DFT results

Crystal & Space group & Case & Method & Remark & Result & experimental value \\
\hline
stibnite diantimony trisulfide & Pnma, no. 62 & palladium atom occupying an antimony lattice site (3-fold site), 1/16 substitution & hybrid DFT (HSE06) & - & theoretical maximum bandgap in the neighbourhood of the Fermi energy 1.272 eV; theoretical highest occupied to lowest unoccupied eigenvalue gap 0.000 eV & undoped Sb2S3 (antimonite, Pnma): band gap = 1.7 eV \\
ordered Cd$_{0.25}$Mg$_{0.5}$Zn$_{0.25}$Te & Pmm2, no. 25 & - & DFT (PBEsol) & - & volume 32 Å³/atom & - \\
ZnPt$_7$Ca$_2$P$_3$ & I$\bar{4}$m2, no. 119 & neutral phosphorus-site vacancy (4-fold site), 26-atom supercell, elemental reference states & r2SCAN+SOC & doubtful: it includes the strain energy of another functional's geometry & defect formation energy 3.1 eV & - \\
Nb3Mo4 & R3m & neutral Mo vacancy (next to 7 Mo and 7 Nb), 28-atom cell & AM05 & - & electronic DOS in a window of about ±0.4 eV centered on the Fermi energy 0.799 states/eV per atom & - \\
HfGaS & P4/nmm & neutral Ga-on-S antisite, 24-atom cell, from the pure elements & DFT (r2SCAN) & - & defect formation energy 2.9 eV & - \\
(100) Ti$_3$Nb$_2$C$_5$ surface & C2/m, no. 12 & film thickness 4.4 Å & hybrid DFT (HSE06) & - & theoretical bandgap energy 0.0 eV & - \\
Sc$_2$SbBi & P6$_3$/mmc, no. 194 & - & MACE-MPA-0 (machine-learned potential) & - & E$_f$ -0.8 eV atom⁻¹ & - \\
Ag$_3$W$_5$ & Immm, no. 71 & - & DFT (PBEsol) & - & electronic DOS in a window of about ±0.2 eV centered on the Fermi energy 0.651 states/eV per atom & - \\
monoclinic N$_2$SSeTeY$_4$ & No. 8 & - & hybrid DFT (HSE06) & - & median optical excitation energy 6.041 eV & - \\
InMgCa & Pnma, no. 62 & - & r2SCAN+SOC & - & E$_f$ -0.4 eV atom⁻¹ & - \\
ordered YIr$_2$Ge$_{1.5}$Si$_{0.5}$ & P$\bar{4}$m2, no. 115 & neutral iridium-site vacancy (site 1 of 3), 30-atom supercell, elemental reference states & PET-MAD-S 1.6 (machine-learned potential) & - & defect formation energy 1.4 eV & - \\
Ni$_2$ScP$_2$ & P$\bar{3}$m1, no. 164 & - & hybrid DFT (HSE06) & - & electronic DOS in a window of about ±0.4 eV centered on the Fermi energy 0.526 states/eV per atom & - \\
(001) Ga$_2$AuBa surface & Cmcm, no. 63 & film thickness 7.2 Å & hybrid DFT (HSE06) & doubtful: it includes the strain energy of another functional's geometry & surface energy σ 0.7 J/m² & - \\
HfSc$_2$P$_2$ & P4/mbm, no. 127 & selenium atom occupying a phosphorus lattice site, 1/16 substitution & DFT (r2SCAN) & - & electronic DOS in a window of about ±0.4 eV centered on the Fermi energy 0.646 states/eV per atom & - \\
Cr$_8$WTa$_3$ & P3m1, no. 156 & vanadium atom occupying a chromium lattice site (site 2 of 4), 1/24 substitution & DFT (PBEsol) & - & electronic DOS in a window of about ±0.4 eV centered on the Fermi energy 1.111 states/eV per atom & - \\
CdZn3Te4 & R3m & (11-20) surface, 10.9 Å film & HLE16 & - & conduction band minimum below the vacuum level 4.3 eV & - \\